DFT results

Task: estimate the r2SCAN + harmonic transition-state theory result for Br migration by the interstitial mechanism in Al [Fm-3m] (remark: not checked against measurements; the small cell strains the interstitial, raising its energy; the small cell strains the saddle, raising its energy; the barrier differs much at the rougher settings that chose the path; most of the impurity would be trapped at vacancies, so a measured diffusivity would be lower).
Answer: base-10 logarithm of the diffusivity D (m²/s) at 100 °C -11.2, base-10 logarithm of the diffusivity D (m²/s) at 400 °C -9.0, base-10 logarithm of the diffusivity D (m²/s) at 800 °C -7.9, apparent activation energy of the diffusion coefficient at 400 °C 0.36 eV and log₁₀ of the diffusivity prefactor in m²/s at 400 °C -6.2

Task: estimate the LDA result for antipolar orthorhombic (Pbca) HfO2 with Al on 12.5% of the cation sites and compensating vacancies on 3.12% of the O sites (clamped to the polar phase's (111) plane at +2% biaxial strain, in its own lowest orientation, one quasi-random Hf28Al4O62 cell) (remark: not checked against measurements).
Answer: smallest of the three pseudocubic lattice parameters 4.952 Å, pseudocubic lattice parameter b_pc, with a_pc ≤ b_pc ≤ c_pc 5.035 Å and longest pseudocubic lattice parameter 5.171 Å

Q: What does optB88-vdW//rev-vdW-DF2 give for CH2CF2 adsorbed on Ir(100) (remark: the same calculation in rev-vdW-DF2 missed its lab check on binding energies)?
A: The Gibbs adsorption energy within the harmonic approximation at 200 °C and 10 Pa is -0.37 eV, the Gibbs adsorption energy within the harmonic approximation at 300 °C and 10 Pa is -0.10 eV and the Gibbs adsorption energy within the harmonic approximation at 400 °C and 10 Pa is 0.16 eV.

Task: estimate the LDA result for ML α-In₂Se₃ (at -1% biaxial strain, in a form with sixfold metals and the middle anion off-centre, on the polar form's lattice) (remark: not checked against measurements).
Answer: energy relative to the polar form -44.06 meV per 5-atom cell

Task: estimate the rev-vdW-DF2 result for an ordered monolayer of the phosphonic acid C12H27O3P (R-PO(OH)2 → RPO3H* + H*, R = dodecyl, H* on a surface anion) on unpassivated (0001) face of hexagonal La₂O₃ (packing density 2.99 molecules/nm², 2 per supercell) (remark: this kind of calculation missed its lab check; protons moved, so the layer isn't quite the equation's product; includes a rearrangement of the surface).
Answer: SAM thickness (uncoated surface's top atom to molecules' top atom, H atoms excluded) 10.8 Å

Task: estimate the r2SCAN ΔSCF on HSE06 geometries result for an added O atom (bonded to 1 O at 1.46 Å and 1 In at 2.21 Å with an angle of 104°; 3.2 Å into the amorphous InGaZnO4 from the interface) at interstitial O (charge 0; 3.2 Å into the amorphous InGaZnO4 from the interface) in a stack of amorphous SiO₂ on an amorphous InGaZnO₄ substrate (remark: atoms' shifts narrowly missed their lab check; one small model of the interface; includes a wider rearrangement of the stack).
Answer: O 1s core-level shift with respect to the mean binding energy in the interior of a-InGaZnO₄ without the defect 1.24 eV

Q: What does r2SCAN+rVV10 give for the reaction H* + H* → H2(g) (recombinative desorption) at neighbouring atoms of two dimers in one row (Ge-H and Ge-H) on otherwise clean Ge(001)-(2×1) with the first atom dimerised to one Ga atom (in-plane supercell area 2.56 nm²) (remark: this method missed its lab check on barriers)?
A: The activation barrier is 1.61 eV and the E_b,rev referenced to the adsorbed products is 0.28 eV.

Q: What does RPBE//rev-vdW-DF2 give for adsorbed HCOO on Ru(101̄5) bearing 1.2 preadsorbed 2,4-dimethylpentadienyl (dmpd) groups per nm² (1.69 nm² cell, dmpd: 2,4-dimethylpentadienyl) (remark: the same calculation in rev-vdW-DF2 missed its lab check on clean surfaces)?
A: The ΔE_form with H₂O, CH₄ and H₂ gases as the energy reference is 0.88 eV.

Task: estimate the r²SCAN result for a Zn atom (bonded to 4 O; 3.02 Å from the defect) at an O vacancy holding two H (charge 0; as two H on metals; the missing O was bonded to 2 Ga and 2 Zn; nearest metals Zn at 1.7 Å, Ga at 2.0 Å, Ga at 2.2 Å, Zn at 2.4 Å and Zn at 3.5 Å) in amorphous Ga-Zn oxide (Ga:Zn = 2:1) (remark: such values missed their lab check; a learned potential made the glass).
Answer: ⁶⁷Zn NMR quadrupolar coupling parameter C_Q 31.6 MHz and asymmetry parameter of the nuclear quadrupole interaction 0.61

Task: estimate the RPBE result for O diffusion along the bcc Nb Σ5[001](310) STGB (remark: the same calculation in r2SCAN missed its lab check).
Answer: Q = E_f + E_m along [001] (E_f = 0 if no defect must form) 0.46 eV, Q = E_f + E_m along [13̄0] (E_f = 0 if no defect must form) 0.46 eV, activation energy difference relative to bulk diffusion, along the easiest direction -0.46 eV and ΔQ + E_seg for the direction of lowest activation energy, with ΔQ = Q_gb − Q_bulk -0.71 eV

Task: estimate the r2SCAN ΔSCF on HSE06 geometries result for an N atom (bonded to 3 N at 1.52 to 1.54 Å; 0.2 Å from the defect's centre; 6.0 Å into the GaN from the interface at the Ga face (0001) of GaN) at a Ga vacancy (charge +3; 6.1 Å into the GaN from the interface at the Ga face (0001) of GaN) in a stack of Al₂O₃ on (0001) GaN (remark: atoms' shifts narrowly missed their lab check; one small model of the interface; the glass has partly ordered; atoms move off their sites).
Answer: N 1s core-level shift relative to the mean binding energy inside defect-free GaN 4.93 eV

Task: estimate the r²SCAN result for O vacancy near the amorphous La₂O₃/amorphous HfO₂ interface (at a depth of 0.4 Å in amorphous HfO₂ from interface 2, with 3 Hf and 1 La nearest neighbors) (remark: one site in one model; not converged with the cell's size; a lower structure may be missing; the same calculation in HSE06 missed its lab check).
Answer: spacing of the (q/q−1) and (q+1/q) charge transition levels, U_eff = ε(q/q−1) − ε(q+1/q), at q = +1 -0.31 eV

Task: estimate the ωB97M-V//r2SCAN+rVV10 result for N₂ on Ge(100)-(2×1) bearing an OH–H pair on every dimer in the same-side (non-alternating) arrangement along the row (non-dissociative adsorption, θ = 0.78 nm⁻²) (remark: not checked against measurements).
Answer: E_slab+ads − E_slab − E_ads,free -0.14 eV

Task: estimate the r²SCAN result for interstitial B at the coincidence interface of Si-terminated CoSi2(111) with bcc Ta(110) (1 solute per 1.22 nm², 5:8 surface unit cell match, twist angle 24.7°, Ta strain 0.5% and -1.5%) (remark: this method missed its lab check; an idealized interface, with no sites tried inside the Ta; it's nearly two separate defects in one place; on the faces it's nearly two separate defects; the conductor would break within itself first).
Answer: ΔW_sep per solute atom (Rice-Wang), solute on the CoSi₂ fracture surface, negative for embrittlement -0.09 eV and ΔW_sep (solute on the CoSi₂ fracture surface) -0.01 J/m^2

Q: What does LAK on r2SCAN geometries give for an O atom (neighbours Ga at 1.78 Å (which has 4 O), Zn at 1.91 Å (4 O), Zn at 1.94 Å (5 O); 3.29 Å from the defect) at an O vacancy holding one H (charge -1; as H on metal; the missing O was bonded to 2 Ga and 1 Zn; nearest metals Zn at 1.8 Å, Ga at 1.9 Å, Ga at 2.1 Å, Zn at 2.7 Å and Ga at 3.4 Å) in amorphous Ga-Zn oxide (Ga:Zn = 1:2) (remark: such values missed their lab check; a learned potential made the glass; metals trap two of the electrons, and in HSE06 such forms are almost never as stable as charge +1)?
A: The ¹⁷O NMR quadrupolar coupling parameter C_Q is 3.90 MHz and the asymmetry parameter of the nuclear quadrupole interaction is 0.64.

Task: estimate the r2SCAN+rVV10 result for the reaction SiH3(g) + H* → SiH4(g) (abstraction by a radical) at a surface Sn atom next to Ge on H-covered Ge(001)-2×1 (2.56 nm² cell) (remark: this method missed its lab check on barriers; no saddle was found).
Answer: energy barrier measured from the start of the path 0.00 eV and max(E_j − E_i) over all states i and later states j of the reaction path, including the desorbed state 0.22 eV

Task: estimate the PBE0-D3(BJ)//ωB97X-D3(BJ) result for the homogeneous gas-phase silylation step Ti(CH₃)Cl₃ + SiH₂Cl₂ → Ti(SiHCl₂)Cl₃ + CH₄ (remark: not checked against measurements).
Answer: molar reaction enthalpy Δ_rH at T = 298 K -6.6 kJ mol⁻¹

Task: estimate the PBEsol result for Sn diffusion along the coincident-site Mo(110)/TiN(111) heterointerface (Ti-terminated TiN) (14:13 heterointerface supercell, azimuthal angle 0.8°, misfit strain of 0.2% and -2.7% accommodated in TiN) (remark: the same calculation in r2SCAN missed its lab check; an idealized interface).
Answer: activation energy for migration of the Sn–vacancy pair on Mo sites along [1̄11] 1.76 eV and activation energy for migration of the Sn–vacancy pair on Mo sites along [11̄2] 1.76 eV

Q: What does ωB97M-V//ωB97X-D3(BJ) give for the gas-phase protolysis Mo((CH3)3CN)2(N(CH3)2)2 + CH3OH → Mo((CH3)3CN)2(N(CH3)2)(CH3O) + HN(CH3)2?
A: The quantum tunnelling correction factor at 100 °C from the Eckart model for the highest transition state is 1.3, the quantum tunnelling correction factor at 200 °C from the Eckart model for the highest transition state is 1.2, the quantum tunnelling correction factor at 300 °C from the Eckart model for the highest transition state is 1.1 and the quantum tunnelling correction factor at 400 °C from the Eckart model for the highest transition state is 1.1.

Task: estimate the r2SCAN molecular dynamics result for the Se primary knock-on atom (PKA) in WSe₂ (tungsten(IV) selenide) (2H stacking, PKA with 3 bonded W, 150-atom cell, 0 K, lattice from r2SCAN+rVV10, launched along [-1 0.24 0.76 0.03] (38° from a bonded neighbour), path 1.0 Å from the Se atom 3.1 Å in front, one trajectory with 27.1 eV recoil energy).
Answer: kinetic energy of the primary knock-on atom at 697.46 fs 0.28 eV and kinetic energy of the primary knock-on atom at 1042.46 fs 0.01 eV

Task: estimate the HSE06 result for the Si–Sr complex (Si_Hf–Sr_Hf) in monoclinic hafnium dioxide [P2₁/c, No. 14] (ground-state structure at each charge state q) (remark: not checked against measurements).
Answer: lowest of the three principal elastic dipole components, charge -2, Fermi level pinned to the VBM (positive = lattice dilation) 0.4 eV, middle eigenvalue of the elastic dipole tensor, charge state -2, E_F at the valence band maximum (positive for lattice expansion) 18.7 eV and P_1 in the -2 charge state for E_F = E_v (elastic dipole principal values ordered P_1 ≥ P_2 ≥ P_3, positive for dilatation of the crystal) 25.9 eV

Task: estimate the LDA on r2SCAN+rVV10 geometries result for (001)-oriented polar orthorhombic Hf₀.₅Zr₀.₅O₂ (space group Pca2_1) between short-circuited titanium-terminated TiN(111) electrodes (8 cation planes, ordered alloy model, TiN in the rock-salt structure strained to fit the film, abrupt interfaces with a single polar domain, P counted from cubic fluorite, top-interface first electrode plane with its metal swapped for Nb, polarized toward the top interface) (remark: the same calculation in HSE06 missed its lab check).
Answer: n-type Schottky barrier with polarisation pointing away from the interface 0.79 eV, electron Schottky barrier height with polarization pointing toward the interface 1.55 eV, hole Schottky barrier height with polarization pointing away from the interface 3.22 eV and p-type SBH (polarization into the interface) 2.46 eV

Task: estimate the r2SCAN with semicore states result for an O atom (bonded to 3 Ga at 1.84 to 1.92 Å) in In-Ga-O in the amorphous phase (In:Ga at. ratio 1:5) (no defects, quench #3) (remark: such values missed their lab check; a learned potential made the glass).
Answer: ¹⁷O NMR quadrupolar coupling parameter C_Q 7.19 MHz

Task: estimate the non-spin-polarized r2SCAN+rVV10//rev-vdW-DF2 in VASP result for the reaction MoO(OH)Cl2* → MoO2Cl2* + H* on tetragonal MoSi2(110) (remark: the same calculation in rev-vdW-DF2 missed its lab check; these minima needn't be the lowest).
Answer: forward reaction barrier relative to the local minimum directly before the TS 0.976 eV and reverse barrier height measured from the first local minimum past the saddle point 0.429 eV